Relaxed structures from a DFT study of Si on C's site near the interface of SiO2 on 4H-SiC(1-100)

They can include metastable forms and reference structures, such as a clean host or a free molecule. Learned potentials proposed many of the starting structures, and made any amorphous part.

A periodic cell (C159H8O138Si225, charge +3, net moment 1 μB), relaxed in HSE06:
530
Lattice="12.3112 10.0772 0 -12.3112 10.0772 0 -0.1149 0.7693 25.09" pbc="T T T"
Si -4.673 5.188 0.19
Si 4.521 5.274 0.181
C -4.542 7.109 0.225
C 7.77 7.061 0.203
C -7.688 7.219 0.163
C 4.618 7.183 0.162
H -9.271 10.042 0.188
H 3.062 10.026 0.181
Si -4.696 15.241 0.157
Si 4.549 15.375 0.178
C 1.507 17.274 0.243
Si 1.485 5.287 0.33
C 1.499 7.182 0.258
Si 1.519 15.394 0.321
Si -1.557 5.177 0.35
C -1.568 7.088 0.397
Si -1.514 15.282 0.368
C -1.56 17.148 0.381
Si -2.743 12.785 0.782
C -3.147 14.569 1.039
Si 3.001 2.792 1.132
C -3.146 4.562 1.131
Si -9.244 7.773 1.142
Si -6.142 7.767 1.082
Si 3.074 7.755 1.145
Si 6.173 7.771 1.064
Si 6.121 12.775 1.143
Si 3.085 12.877 1.12
C -6.213 14.639 1.083
C 6.09 14.668 1.053
Si -3.117 2.707 1.232
Si -0.024 2.658 1.168
C -0.013 4.552 1.181
C 3.041 4.679 1.2
Si -0.01 7.734 1.218
Si 9.212 7.768 1.207
C -9.265 9.641 1.21
C -0.06 9.635 1.226
C 3.062 9.626 1.204
C -6.137 9.681 1.191
C 6.18 9.653 1.167
C 9.197 9.656 1.189
Si -6.311 12.8 1.189
C 0.018 14.636 1.191
C 3.058 14.767 1.19
Si -0.012 17.86 1.193
C -0.068 19.729 1.203
Si -3.102 7.739 1.256
C -3.117 9.677 1.273
Si 0.079 12.79 1.275
C 1.523 2.096 2.041
Si 4.616 10.281 2.033
C -1.503 12.146 2.025
C -7.785 12.177 2.037
C 1.591 12.158 2.035
C 4.577 12.182 2.009
C -1.566 2.087 2.08
Si -10.814 10.281 2.057
Si -7.74 10.278 2.058
Si 1.549 10.265 2.076
Si 7.675 10.272 2.099
Si 10.726 10.269 2.105
C 7.646 12.171 2.073
Si -4.685 10.21 2.162
Si -1.555 10.259 2.151
O -4.901 12.064 2.212
Si -6.193 5.216 2.884
Si -3.125 5.205 2.931
Si 6.101 5.227 2.891
C -6.16 7.123 2.869
C 3.06 7.138 2.928
C 6.152 7.113 2.858
Si -3.12 15.256 2.89
C -3.102 17.155 2.936
C -0.018 17.187 2.945
C 3.06 17.221 2.924
Si -0.026 5.197 2.963
Si 3.043 5.253 2.965
C -3.102 7.109 2.986
C -0.018 7.103 2.964
Si -0.009 15.301 2.975
Si 3.061 15.335 2.959
Si -1.569 2.703 3.845
Si 1.505 2.709 3.83
C -4.662 4.596 3.806
C -1.58 4.593 3.824
C 1.513 4.598 3.85
C 4.586 4.601 3.814
Si -7.71 7.748 3.804
Si -4.652 7.717 3.842
Si 1.525 7.742 3.846
Si 7.67 7.731 3.812
Si 4.608 7.754 3.796
C -10.81 9.639 3.827
C -7.719 9.641 3.821
C 1.511 9.634 3.833
C 4.604 9.641 3.807
C 7.676 9.618 3.846
Si -7.765 12.796 3.832
Si -1.567 12.791 3.816
Si 1.536 12.79 3.839
Si 4.586 12.789 3.806
Si 7.659 12.783 3.837
C -4.664 14.628 3.755
C -1.579 14.662 3.793
C 1.523 14.676 3.843
C 4.594 14.68 3.809
Si -1.563 17.806 3.838
Si 1.52 17.831 3.836
Si -1.554 7.721 3.865
C -4.65 9.633 3.882
C -1.561 9.62 3.876
C 10.735 9.616 3.853
Si -4.69 12.776 3.89
Si -0.034 0.183 4.731
C -0.032 2.08 4.713
Si -9.274 10.262 4.718
Si -6.209 10.256 4.746
Si -0.014 10.261 4.744
Si 3.065 10.261 4.714
Si 6.134 10.261 4.715
Si 9.206 10.257 4.74
C -3.121 12.144 4.659
C -9.276 12.157 4.711
C -6.212 12.151 4.697
C -0.033 12.159 4.685
C 3.056 12.157 4.701
C 6.12 12.155 4.691
C 9.203 12.155 4.719
Si -3.097 10.247 4.756
Si -4.65 5.221 5.597
Si -1.573 5.221 5.61
Si 1.504 5.225 5.63
Si 4.584 5.231 5.597
C -7.713 7.123 5.579
C -4.645 7.119 5.604
C -1.562 7.115 5.622
C 1.515 7.12 5.616
C 4.599 7.123 5.574
C 7.67 7.103 5.575
Si -4.649 15.293 5.585
Si -1.574 15.302 5.595
Si 1.513 15.307 5.626
Si 4.593 15.303 5.593
C -1.564 17.187 5.601
C 1.513 17.198 5.607
Si -0.039 2.705 6.492
Si 3.033 2.706 6.487
C -3.107 4.594 6.483
C -0.043 4.595 6.5
C 3.052 4.595 6.497
Si -6.183 7.739 6.491
Si -3.102 7.738 6.506
Si -0.026 7.739 6.518
Si 3.062 7.741 6.494
Si 6.136 7.741 6.475
C -9.268 9.629 6.484
C -6.185 9.629 6.494
C -3.097 9.631 6.507
C -0.025 9.63 6.502
C 3.051 9.629 6.48
C 6.136 9.627 6.477
C 9.213 9.626 6.5
Si -6.195 12.783 6.48
Si -3.106 12.782 6.487
Si -0.035 12.786 6.479
Si 3.048 12.783 6.479
Si 6.128 12.779 6.465
Si 9.209 12.78 6.498
C -6.189 14.665 6.455
C -3.107 14.663 6.463
C -0.044 14.672 6.484
C 3.055 14.672 6.493
C 6.122 14.667 6.465
Si -3.103 17.816 6.489
Si -0.032 17.819 6.506
Si 3.057 17.817 6.493
C -0.033 19.705 6.496
C -7.728 12.152 7.325
C -4.647 12.154 7.339
C 1.494 12.156 7.344
C 4.591 12.152 7.322
C -1.563 2.085 7.395
C 1.492 2.078 7.358
Si -10.81 10.261 7.383
Si -7.731 10.257 7.369
Si -4.642 10.26 7.382
Si -1.556 10.263 7.403
Si 1.513 10.261 7.383
Si 4.595 10.257 7.359
Si 7.674 10.261 7.374
Si 10.749 10.264 7.4
C -1.565 12.162 7.372
C 7.665 12.154 7.35
C -6.169 7.114 8.248
C 6.146 7.114 8.236
Si -6.188 15.303 8.235
Si 6.122 15.298 8.24
Si -3.103 5.225 8.269
Si -0.051 5.224 8.29
Si 3.052 5.223 8.29
C -3.101 7.12 8.27
C -0.037 7.117 8.291
C 3.063 7.116 8.27
Si -3.103 15.304 8.26
Si -0.051 15.303 8.28
Si 3.054 15.299 8.287
C -3.101 17.194 8.257
C -0.04 17.193 8.281
C 3.06 17.193 8.269
Si 1.483 2.696 9.132
C -4.656 4.593 9.093
C 1.488 4.587 9.147
Si -7.692 7.729 9.149
Si 4.624 7.731 9.144
Si 7.676 7.747 9.149
C -7.718 9.613 9.122
C -4.631 9.632 9.141
C 4.598 9.614 9.116
C 7.682 9.631 9.138
Si -7.721 12.782 9.084
Si -4.647 12.784 9.12
Si 1.485 12.774 9.122
Si 4.594 12.78 9.08
Si 7.664 12.783 9.123
C -4.655 14.669 9.084
C 1.486 14.663 9.139
Si -1.561 2.711 9.189
C -1.585 4.604 9.21
C 4.609 4.593 9.159
Si -4.638 7.745 9.157
Si -1.581 7.746 9.19
Si 1.514 7.742 9.158
C -10.813 9.628 9.153
C -1.554 9.637 9.171
C 1.503 9.628 9.152
C 10.756 9.635 9.171
Si -1.562 12.79 9.179
C -1.586 14.679 9.196
C 4.607 14.669 9.162
Si -1.583 17.824 9.182
Si 1.511 17.819 9.154
C -9.261 12.122 9.905
C -6.201 12.146 9.945
C 3.05 12.122 9.899
C 6.109 12.145 9.949
Si -9.255 10.225 10.011
Si 3.062 10.225 10.007
Si -6.185 10.263 9.993
Si -3.094 10.273 10.045
Si 6.13 10.263 9.99
Si 9.216 10.273 10.045
C -3.115 12.155 10.006
C 9.195 12.155 10.015
C -0.017 2.096 10.104
Si -0.022 10.269 10.084
C -0.018 12.173 10.092
Si -0.025 20.347 10.086
Si -4.665 5.233 10.843
Si -4.664 15.311 10.837
Si 1.48 5.234 10.919
C -7.647 7.112 10.926
C -4.632 7.133 10.932
C 1.518 7.125 10.928
C 4.667 7.112 10.922
C 7.68 7.132 10.926
Si 1.479 15.311 10.912
C 1.515 17.201 10.923
Si 4.648 5.22 10.977
Si -1.596 5.255 11.021
C -1.602 7.15 10.989
Si -1.597 15.334 11.012
Si 4.647 15.295 10.979
C -1.604 17.226 10.982
Si -9.277 12.775 11.605
Si 3.034 12.775 11.6
C 3.034 4.586 11.732
Si -6.244 12.753 11.704
Si 6.066 12.752 11.705
C 3.03 14.663 11.729
C -3.193 4.564 11.777
Si 3.112 7.695 11.769
Si -6.138 7.805 11.828
Si -0.031 7.761 11.807
Si 6.176 7.805 11.825
C -9.239 9.566 11.787
C 3.076 9.567 11.783
C -6.174 9.678 11.752
C -3.09 9.697 11.828
C 6.139 9.678 11.75
C 9.221 9.696 11.829
Si -3.102 12.762 11.783
Si 9.208 12.762 11.789
C -6.104 14.625 11.841
C -3.193 14.64 11.769
C 6.205 14.625 11.845
Si -0.033 17.84 11.8
Si 3.107 17.772 11.77
Si -0.014 2.751 11.924
C -0.047 4.648 11.923
Si -3.139 7.82 11.87
C -0.018 9.625 11.876
Si -0.014 12.829 11.915
C -0.049 14.725 11.914
Si -3.14 17.897 11.868
C -0.02 19.703 11.877
C 1.614 2.05 12.646
Si -7.721 10.279 12.643
Si 4.592 10.279 12.641
C 1.613 12.126 12.64
C -7.797 12.168 12.576
C -4.707 12.199 12.621
C 4.512 12.168 12.575
C 7.602 12.199 12.624
C -1.578 2.086 12.707
Si -10.743 10.221 12.686
Si 1.571 10.221 12.682
Si -4.664 10.334 12.662
Si 7.648 10.334 12.661
C -1.577 12.164 12.699
Si -1.549 10.293 12.783
Si 10.761 10.292 12.787
O -3.619 4.943 13.127
O -3.617 15.021 13.12
O 3.285 6.922 13.217
O 3.274 16.997 13.217
O -0.078 7.1 13.303
O -0.078 17.179 13.296
Si 2.988 5.334 13.439
O 6.386 7.505 13.45
Si 2.981 15.408 13.437
O -5.929 7.506 13.452
O -3.344 7.569 13.497
Si -5.156 14.525 13.507
Si 7.153 14.522 13.51
O -3.344 17.645 13.495
Si 0.08 5.506 13.613
Si 0.076 15.586 13.603
H -1.647 2.476 13.732
H -1.645 12.556 13.723
O 2.124 2.528 13.923
O 2.119 12.604 13.918
O -4.996 12.914 13.857
O 7.311 12.91 13.861
H -7.679 9.827 14.047
H 4.632 9.828 14.045
Si -8.548 12.856 14.113
Si 3.759 12.855 14.11
O 1.564 5.249 14.178
O -10.58 9.712 14.213
O -4.703 9.729 14.174
O 1.734 9.713 14.209
O 7.607 9.729 14.173
O 1.555 15.32 14.175
O 4.003 4.402 14.307
Si -4.658 8.103 14.324
Si 7.655 8.104 14.325
O 3.995 14.479 14.306
O -1.489 9.833 14.354
O 10.82 9.829 14.357
O -5.679 5.121 14.843
O -0.92 5.089 14.806
O -5.676 15.199 14.842
O -0.931 15.181 14.794
O -8.113 12.163 15.476
O 4.193 12.163 15.475
O 2.795 7.743 15.743
Si 1.767 9.003 15.657
O 2.792 17.819 15.745
Si 1.763 19.079 15.661
O -4.658 7.833 15.917
O 7.655 7.84 15.92
Si -1.122 9.417 15.88
Si -1.122 19.501 15.886
O 0.24 8.536 15.953
O 0.237 18.61 15.955
Si -0.964 4.692 16.372
O -1.284 13.188 16.43
Si -0.969 14.775 16.356
Si -6.202 15.24 16.366
Si 6.112 15.241 16.368
O -1.289 3.111 16.469
O -7.231 6.411 16.454
O 5.076 6.409 16.462
O -2.352 8.687 16.599
O -2.355 18.777 16.607
O -10.02 10.1 16.741
O 2.292 10.102 16.739
Si -8.318 7.528 16.825
Si 3.987 7.526 16.831
O -0.802 10.704 16.787
O 11.524 10.71 16.782
Si -8.103 12.917 16.908
Si 4.211 12.916 16.907
O -6.814 13.863 16.948
O 5.495 13.864 16.948
O 2.968 3.857 17.097
O 0.463 4.936 17.136
O -2.168 5.469 17.098
O -7.68 9.025 17.087
O 4.628 9.021 17.095
O 2.967 13.933 17.098
O 0.459 15.011 17.123
O -2.17 15.535 17.101
O -4.875 5.273 17.236
Si -3.802 8.358 17.223
Si 8.504 8.376 17.23
O -4.877 15.348 17.237
Si -0.607 12.125 17.434
Si -0.605 2.042 17.467
O 0.941 2.433 17.716
Si -8.711 10.154 17.704
Si 3.598 10.153 17.707
O 0.936 12.509 17.705
Si 1.544 3.93 17.83
Si 1.539 14.008 17.816
O -8.116 11.647 17.918
O 4.192 11.648 17.918
Si -3.509 5.544 17.995
O -4.523 9.649 17.956
O 7.778 9.658 17.967
Si -3.513 15.632 17.99
O 3.252 7.112 18.223
O 3.27 17.185 18.221
O -3.642 7.152 18.328
O -3.643 17.235 18.326
O -1.264 2.129 18.934
O -1.278 12.248 18.902
O -3.429 4.385 19.146
O -9.111 9.608 19.18
O 3.189 9.611 19.182
O -3.437 14.474 19.154
O 1.819 4.338 19.371
O 1.798 14.411 19.364
Si -8.969 8.034 19.544
Si 3.324 8.035 19.548
Si -4.3 10.222 19.481
Si 8.008 10.234 19.498
O -2.731 9.81 19.647
O 9.574 9.808 19.646
O -4.421 11.885 19.77
O 7.887 11.892 19.798
O -7.501 7.79 20.167
O 4.796 7.786 20.165
Si -3.766 13.346 20.285
Si 8.569 13.358 20.314
O -0.64 8.186 20.404
O -0.614 18.26 20.372
Si -1.028 2.173 20.53
O 2.067 7.655 20.473
O 6.995 9.343 20.47
O -5.306 9.354 20.468
Si -1.026 12.268 20.483
O 2.091 17.712 20.465
Si -1.645 9.418 20.761
Si -1.647 19.471 20.752
Si 1.21 4.341 20.859
Si 1.213 14.446 20.855
O 0.205 3.089 21.018
O -0.776 10.768 21.049
O 0.177 13.201 21.036
O -2.397 2.82 21.092
O 0.401 5.745 21.052
Si 0.606 7.349 21.068
Si -6.203 8.104 21.058
Si 6.097 8.097 21.055
O 11.517 10.736 21.074
O -2.408 12.888 21.082
O 0.406 15.841 21.071
Si 0.626 17.453 21.067
O 6.94 6.708 21.242
O -5.358 6.731 21.255
O -4.477 4.244 21.448
O -4.52 14.261 21.446
O 2.426 14.234 21.95
O 2.434 4.152 21.95
O 9.673 8.958 21.952
O -2.617 9.112 22.019
Si -4.534 15.738 22.147
Si -4.486 5.707 22.166
O -3.071 6.541 22.406
O -3.082 16.477 22.41
O -6.804 8.4 22.531
O 5.487 8.352 22.531
O 0.618 7.864 22.599
O 0.655 17.982 22.587
Si -2.952 8.004 23.109
O -9.357 9.025 23.147
Si -2.946 17.969 23.078
O 2.931 8.99 23.152
Si 2.742 4.505 23.491
Si 2.754 14.6 23.487
Si 4.482 8.936 23.619
Si -7.819 8.962 23.619
Si 1.42 18.897 23.648
O -4.984 5.521 23.715
Si 1.414 8.746 23.654
O -11.54 10.32 23.703
O 0.712 10.27 23.668
O -5.036 15.521 23.701
O 4.101 5.405 23.772
O -7.305 10.535 23.763
O 4.966 10.497 23.762
Si -1.446 13.39 23.77
O 4.081 15.531 23.76
O 1.47 5.423 23.925
O 7.994 8.233 23.923
O 10.496 10.948 23.913
O 7.652 10.979 23.875
O -4.619 11.158 23.937
O 1.44 15.469 23.933
H -1.603 5.585 24.016
O -4.323 8.345 23.965
O -1.824 11.405 23.999
H -1.477 15.672 24.024
O -1.694 8.301 24.122
O -1.67 18.187 24.063
Si -0.327 1.053 24.575
O 2.872 3.265 24.581
Si -0.265 11.048 24.641
Si -6.135 11.224 24.602
Si 6.18 11.199 24.564
Si 9.073 11.294 24.612
O 2.873 13.352 24.567
O -0.026 12.783 24.722
O -0.093 2.668 24.781
Si -3.316 11.439 24.84
O -6.26 12.841 24.845
O 5.967 12.806 24.758
O 9.085 12.913 24.825
